Simulation summary

## a single Os adatom on W(100)
transition-state theory on r2SCAN+rVV10 results
remark: this method missed its lab check on barriers; the slab's magnetism may be an artefact
site-to-site jump frequency per path along the easiest direction at 25 °C: 1.3e-20 s⁻¹
site-to-site jump frequency per path along the easiest direction at 100 °C: 3.7e-14 s⁻¹
site-to-site jump frequency per path along the easiest direction at 250 °C: 8.9e-07 s⁻¹
site-to-site jump frequency per path along the easiest direction at 400 °C: 0.011 s⁻¹

## adsorbed Co monomer on a pseudomorphic Ir double layer on Ru(0001)
transition-state theory on r2SCAN+rVV10 results
remark: not checked against measurements; the added element's arrangement is assumed
site-to-site jump frequency per path along the easiest direction at 25 °C: 1.4e+09 s⁻¹
site-to-site jump frequency per path along the easiest direction at 100 °C: 6.2e+09 s⁻¹
site-to-site jump frequency per path along the easiest direction at 250 °C: 3.4e+10 s⁻¹
site-to-site jump frequency per path along the easiest direction at 400 °C: 8.7e+10 s⁻¹

## isolated Na adatom on Cl-passivated Si(111) with one Cl per top-layer Si atom
transition-state theory on r2SCAN+rVV10 results
remark: this method missed its lab check on barriers; may depend on the cell and k-mesh
site-to-site jump frequency per path along the easiest direction at 25 °C: 7.4e+09 s⁻¹
site-to-site jump frequency per path along the easiest direction at 100 °C: 2.6e+10 s⁻¹
site-to-site jump frequency per path along the easiest direction at 250 °C: 1.1e+11 s⁻¹

## individual Pb atom on the (0001) surface of Ti
transition-state theory on PBEsol results
remark: the same calculation in r2SCAN+rVV10 missed its lab check on barriers; the program warned about an electronic state; only a scale, as the barrier is under 3 kT
site-to-site jump frequency per path along the easiest direction at 25 °C: 6.5e+10 s⁻¹
site-to-site jump frequency per path along the easiest direction at 100 °C: 8.6e+10 s⁻¹
site-to-site jump frequency per path along the easiest direction at 250 °C: 1.2e+11 s⁻¹
site-to-site jump frequency per path along the easiest direction at 400 °C: 1.4e+11 s⁻¹

## individual Rh atom on the (100) surface of Au
transition-state theory on RPBE with r2SCAN+rVV10's prefactor results
remark: the same calculation in r2SCAN+rVV10 missed its lab check on barriers; the adatom is metastable, as it's lower once it enters or rearranges the surface; functionals disagree on its spin
site-to-site jump frequency per path along the easiest direction at 25 °C: 1.4e-06 s⁻¹
site-to-site jump frequency per path along the easiest direction at 100 °C: 0.0069 s⁻¹
site-to-site jump frequency per path along the easiest direction at 250 °C: 110 s⁻¹
site-to-site jump frequency per path along the easiest direction at 400 °C: 25000 s⁻¹

## a single Sn adatom on Mo(100)
transition-state theory on r2SCAN+rVV10 with PBEsol's prefactor results
remark: this method missed its lab check on barriers; the slab's magnetism may be an artefact
site-to-site jump frequency per path along the easiest direction at 25 °C: 2.1e-11 s⁻¹
site-to-site jump frequency per path along the easiest direction at 100 °C: 9.2e-07 s⁻¹
site-to-site jump frequency per path along the easiest direction at 250 °C: 0.18 s⁻¹
site-to-site jump frequency per path along the easiest direction at 400 °C: 160 s⁻¹

## individual S atom on the (111) surface of Ag
transition-state theory on r2SCAN+rVV10 results
remark: this method missed its lab check on barriers
site-to-site jump frequency per path along the easiest direction at 25 °C: 3.2e+09 s⁻¹
site-to-site jump frequency per path along the easiest direction at 100 °C: 1.4e+10 s⁻¹
site-to-site jump frequency per path along the easiest direction at 250 °C: 6.9e+10 s⁻¹
site-to-site jump frequency per path along the easiest direction at 400 °C: 1.7e+11 s⁻¹

## individual Ir atom on the (100) surface of Nb
transition-state theory on PBEsol with r2SCAN+rVV10's prefactor results
remark: the same calculation in r2SCAN+rVV10 missed its lab check on barriers
site-to-site jump frequency per path along the easiest direction at 25 °C: 1.1e-23 s⁻¹
site-to-site jump frequency per path along the easiest direction at 100 °C: 1.4e-16 s⁻¹
site-to-site jump frequency per path along the easiest direction at 250 °C: 1.7e-08 s⁻¹
site-to-site jump frequency per path along the easiest direction at 400 °C: 0.00053 s⁻¹

## lone Si adatom on an octahedrally coordinated (1T) PtS2 monolayer
transition-state theory on HSE06//r2SCAN+rVV10 with r2SCAN+rVV10's prefactor results
remark: the same calculation in r2SCAN+rVV10 missed its lab check on barriers
site-to-site jump frequency per path along the easiest direction at 25 °C: 2.5e+09 s⁻¹
site-to-site jump frequency per path along the easiest direction at 100 °C: 1.1e+10 s⁻¹
site-to-site jump frequency per path along the easiest direction at 250 °C: 6.2e+10 s⁻¹
site-to-site jump frequency per path along the easiest direction at 400 °C: 1.6e+11 s⁻¹

## isolated Ta adatom on Cu(111) under 3% biaxial compressive strain
transition-state theory on RPBE with r2SCAN+rVV10's prefactor results
remark: not checked against measurements; only a scale, as the barrier is under 3 kT
site-to-site jump frequency per path along the easiest direction at 25 °C: 3.2e+11 s⁻¹
site-to-site jump frequency per path along the easiest direction at 100 °C: 4.3e+11 s⁻¹
site-to-site jump frequency per path along the easiest direction at 250 °C: 6.1e+11 s⁻¹
site-to-site jump frequency per path along the easiest direction at 400 °C: 7.3e+11 s⁻¹

## isolated Ag adatom on Ni(111) under 1.5% biaxial compressive strain
transition-state theory on r2SCAN+rVV10 with RPBE's prefactor results
remark: not checked against measurements; only a scale, as the barrier is under 3 kT
site-to-site jump frequency per path along the easiest direction at 25 °C: 1.5e+11 s⁻¹
site-to-site jump frequency per path along the easiest direction at 100 °C: 2.2e+11 s⁻¹
site-to-site jump frequency per path along the easiest direction at 250 °C: 3.4e+11 s⁻¹
site-to-site jump frequency per path along the easiest direction at 400 °C: 4.3e+11 s⁻¹